First-principles data

According to r²SCAN+rVV10, Sr2As (I4/mmm) has a solar absorptance of a flat surface of 72 %, a plasmonic figure of merit −ε′/ε″ at 633 nm of 0.00, a reflectance at 633 nm of 25 %, a luminous transmittance in daylight (10 nm film) of 62 %, a polarization-dependent reflectance difference (633 nm) of 1 points and an intermediate principal plasma energy normalized to the largest of 1.

According to DFT (r2SCAN), YNiAlSi (Cmcm) has a solar absorptance of a flat surface of 44 %, a plasmonic figure of merit −ε′/ε″ at 633 nm of 0.00 and a reflectance at 633 nm of 45 %.

According to DFT (r2SCAN), Ba5Nb8O18 (P4/mmm) has a solar absorptance of a flat surface of 61 %, a luminous transmittance in daylight (200 nm film) of 1 % and an intermediate principal plasma energy normalized to the largest of 1.

At the DFT (r2SCAN) level, Sr2PbSi2 (Cmmm) shows a solar absorptance of a flat surface of 51 %, a plasmonic figure of merit −ε′/ε″ at 350 nm of 0.00, a reflectance at 350 nm of 46 %, a luminous transmittance in daylight (10 nm film) of 38 %, a polarization-dependent reflectance difference (350 nm) of 24 points and an intermediate principal plasma energy normalized to the largest of 0.77.

At the DFT (r2SCAN) level, CrB-type ScSi shows a solar absorptance of a flat surface of 50 %, a plasmonic figure of merit −ε′/ε″ at 633 nm of 0.00, a reflectance at 633 nm of 41 %, a luminous transmittance in daylight (10 nm film) of 31 %, a polarization-dependent reflectance difference (633 nm) of 7 points and a mean imaginary relative permittivity ε″ due to interband transitions in the 800–2500 nm range of 19.2.

According to DFT (r2SCAN), Heusler Au2ZrIn (Fm-3m) has a solar absorptance of a flat surface of 42 %, a plasmonic figure of merit −ε′/ε″ at 633 nm of 0.05, a reflectance at 633 nm of 59 % and a luminous transmittance in daylight (10 nm film) of 20 %.

According to DFT (r2SCAN), YTe (P63/mmc) has a solar absorptance of a flat surface of 46 % and a luminous transmittance in daylight (200 nm film) of 0.0 %.

At the DFT (r2SCAN) level, SrPd2Ga (P63/mmc) shows a solar absorptance of a flat surface of 35 %, a plasmonic figure of merit −ε′/ε″ at 800 nm of 2.44, a reflectance at 800 nm of 74 %, a luminous transmittance in daylight (10 nm film) of 48 % and a polarization-dependent reflectance difference (800 nm) of 50 points.

At the DFT (r2SCAN) level, Zr2Ag2Al (I4/mmm) shows a solar absorptance of a flat surface of 40 %, a plasmonic figure of merit −ε′/ε″ at 300 nm of 0.20, a reflectance at 300 nm of 43 %, a luminous transmittance in daylight (10 nm film) of 25 %, a polarization-dependent reflectance difference (300 nm) of 8 points and an intermediate principal plasma energy normalized to the largest of 1.

According to DFT (r2SCAN), ThCr2Si2-type LuIr2Si2 (I4/mmm) has a solar absorptance of a flat surface of 47 %, a plasmonic figure of merit −ε′/ε″ at 633 nm of 0.00, a reflectance at 633 nm of 52 %, a luminous transmittance in daylight (10 nm film) of 31 %, a polarization-dependent reflectance difference (633 nm) of 12 points and an intermediate principal plasma energy normalized to the largest of 0.72.

According to r²SCAN+rVV10, TlGeH (P-3m1) has a solar absorptance of a flat surface of 53 %, a plasmonic figure of merit −ε′/ε″ at 633 nm of 0.00, a reflectance at 633 nm of 38 %, a luminous transmittance in daylight (10 nm film) of 53 % and a polarization-dependent reflectance difference (633 nm) of 8 points.

According to DFT (r2SCAN), CaMgHg2 (Fm-3m) has a solar absorptance of a flat surface of 17 %, a plasmonic figure of merit −ε′/ε″ at 555 nm of 2.94, a reflectance at 555 nm of 87 %, a luminous transmittance in daylight (10 nm film) of 46 % and a polarization-dependent reflectance difference (555 nm) of 0 points.

At the r²SCAN+rVV10 level, BiSb2 (P-3m1) shows a solar absorptance of a flat surface of 28 %, a plasmonic figure of merit −ε′/ε″ at 633 nm of 0.18 and a reflectance at 633 nm of 70 %.

At the DFT (r2SCAN) level, NiAs-type PtSb (P63/mmc) shows a solar absorptance of a flat surface of 29 %, a plasmonic figure of merit −ε′/ε″ at 633 nm of 0.79, a reflectance at 633 nm of 70 %, a luminous transmittance in daylight (10 nm film) of 25 %, a polarization-dependent reflectance difference (633 nm) of 10 points and an intermediate principal plasma energy normalized to the largest of 1.

At the DFT (r2SCAN) level, Mg2RuZn (Fm-3m) shows a solar absorptance of a flat surface of 36 %, a plasmonic figure of merit −ε′/ε″ at 633 nm of 0.39, a reflectance at 633 nm of 56 %, a luminous transmittance in daylight (10 nm film) of 33 %, a polarization-dependent reflectance difference (633 nm) of 0 points and a mean imaginary relative permittivity ε″ due to interband transitions in the 800–2500 nm range of 34.4.

At the r²SCAN+rVV10 level, Zr2CH2 (P-3m1) shows a solar absorptance of a flat surface of 47 %, a plasmonic figure of merit −ε′/ε″ at 1550 nm of 0.15, a reflectance at 1550 nm of 59 % and a polarization-dependent reflectance difference (1550 nm) of 8 points.

According to r²SCAN+rVV10, Ti2CCl2 MXene has a solar absorptance of a flat surface of 56 %, a plasmonic figure of merit −ε′/ε″ at 633 nm of 0.00 and a reflectance at 633 nm of 35 %.

At the DFT (r2SCAN) level, YRu2SiC (Cmcm) shows a solar absorptance of a flat surface of 47 %, a plasmonic figure of merit −ε′/ε″ at 532 nm of 0.00, a reflectance at 532 nm of 49 %, a luminous transmittance in daylight (10 nm film) of 25 %, a polarization-dependent reflectance difference (532 nm) of 8 points and an intermediate principal plasma energy normalized to the largest of 0.87.

At the DFT (r2SCAN) level, LiMgCdIn (F-43m) shows a solar absorptance of a flat surface of 28 %, a plasmonic figure of merit −ε′/ε″ at 250 nm of 3.98, a reflectance at 250 nm of 84 %, a luminous transmittance in daylight (10 nm film) of 9 %, a polarization-dependent reflectance difference (250 nm) of 0 points and an intermediate principal plasma energy normalized to the largest of 1.

At the r²SCAN+rVV10 level, Sr3Pd3GeP2 (P-6m2) shows a solar absorptance of a flat surface of 46 %, a plasmonic figure of merit −ε′/ε″ at 633 nm of 0.28 and a reflectance at 633 nm of 51 %.

At the DFT (r2SCAN) level, ScTi3Fe8Si4 (Pm-3m) shows a solar absorptance of a flat surface of 50 %, a plasmonic figure of merit −ε′/ε″ at 633 nm of 0.00, a reflectance at 633 nm of 54 %, a polarization-dependent reflectance difference (633 nm) of 0 points and an intermediate principal plasma energy normalized to the largest of 1.

At the DFT (r2SCAN) level, NiPS (P213) shows a solar absorptance of a flat surface of 52 %, a plasmonic figure of merit −ε′/ε″ at 633 nm of 0.00 and a reflectance at 633 nm of 40 %.

According to r²SCAN+rVV10, Y2PbC (P63/mmc) has a solar absorptance of a flat surface of 50 %, a plasmonic figure of merit −ε′/ε″ at 633 nm of 0.09, a reflectance at 633 nm of 54 %, a luminous transmittance in daylight (10 nm film) of 37 % and a polarization-dependent reflectance difference (633 nm) of 25 points.

At the DFT (r2SCAN) level, D019 Mg3Sn shows a solar absorptance of a flat surface of 24 %, a plasmonic figure of merit −ε′/ε″ at 300 nm of 2.69, a reflectance at 300 nm of 81 % and a luminous transmittance in daylight (10 nm film) of 13 %.

According to r²SCAN+rVV10, Nb4Tc3Pd (Im-3m) has a solar absorptance of a flat surface of 38 %, a plasmonic figure of merit −ε′/ε″ at 633 nm of 0.00, a reflectance at 633 nm of 59 %, a luminous transmittance in daylight (10 nm film) of 10 %, a polarization-dependent reflectance difference (633 nm) of 0 points and a mean imaginary relative permittivity ε″ due to interband transitions in the 800–2500 nm range of 38.2.

At the DFT (r2SCAN) level, NbSiP (P4/nmm) shows a solar absorptance of a flat surface of 52 %, a plasmonic figure of merit −ε′/ε″ at 532 nm of 0.00, a reflectance at 532 nm of 47 %, a luminous transmittance in daylight (10 nm film) of 21 % and a polarization-dependent reflectance difference (532 nm) of 7 points.

At the DFT (r2SCAN) level, MgIrB (P6222) shows a solar absorptance of a flat surface of 54 %, a plasmonic figure of merit −ε′/ε″ at 633 nm of 0.00, a reflectance at 633 nm of 45 %, a luminous transmittance in daylight (10 nm film) of 23 %, a polarization-dependent reflectance difference (633 nm) of 13 points and an intermediate principal plasma energy normalized to the largest of 1.

According to DFT (r2SCAN), Mg6AuGa2 (P-62c) has a solar absorptance of a flat surface of 24 %, a plasmonic figure of merit −ε′/ε″ at 300 nm of 2.32, a reflectance at 300 nm of 78 %, a luminous transmittance in daylight (10 nm film) of 15 %, a polarization-dependent reflectance difference (300 nm) of 3 points and an intermediate principal plasma energy normalized to the largest of 1.

According to DFT (r2SCAN), RhTe (Fm-3m) has a solar absorptance of a flat surface of 24 %, a plasmonic figure of merit −ε′/ε″ at 633 nm of 0.96, a reflectance at 633 nm of 70 % and a daylight transmission through a film of thickness 10 nm of 31 %.

According to DFT (r2SCAN), Mg2CuAl3 (R-3m) has a solar absorptance of a flat surface of 19 %, a plasmonic figure of merit −ε′/ε″ at 555 nm of 1.05, a reflectance at 555 nm of 76 %, a luminous transmittance in daylight (10 nm film) of 15 %, a polarization-dependent reflectance difference (555 nm) of 20 points and an intermediate principal plasma energy normalized to the largest of 1.

At the DFT (r2SCAN) level, Pt2Al3Si (Pn-3m) shows a solar absorptance of a flat surface of 26 %, a plasmonic figure of merit −ε′/ε″ at 633 nm of 2.41, a reflectance at 633 nm of 82 %, a luminous transmittance in daylight (10 nm film) of 60 %, a polarization-dependent reflectance difference (633 nm) of 0 points and an intermediate principal plasma energy normalized to the largest of 1.

According to r²SCAN+rVV10, ThGeS (P4/nmm) has a solar absorptance of a flat surface of 50 %, a plasmonic figure of merit −ε′/ε″ at 633 nm of 0.00, a reflectance at 633 nm of 43 %, a luminous transmittance in daylight (10 nm film) of 38 %, a polarization-dependent reflectance difference (633 nm) of 2 points and an intermediate principal plasma energy normalized to the largest of 1.